DFT results

Formula & Symmetry & Functional & E$_{form}$ [eV/atom] \\
\hline
Sc-Ti-Co-Ni compound ScTiCoNi & F$\bar{4}$3m & r2SCAN & -0.32 \\